DFT results

When MoNb6V (I4/mmm, no. 139) is calculated with r2SCAN, the formation energy per atom is 0.0 eV per atom.
We ran r²SCAN+rVV10 shifted to the HSE06 gap on C9H18N4O5 (P21, no. 4) and found that its direct-transition absorption onset at α = 1 × 10⁴ cm⁻¹ is 5.29 eV, its calculated E_onset − E_g is 0.26 eV, its direct-transition absorption onset at α = 10 × 10⁴ cm⁻¹ is 5.72 eV, its direct optical absorption coefficient α at λ = 589 nm is 0.00 per μm and its η_max of an ideal 0.5 μm thick solar cell (direct transitions only) is 0.0 %.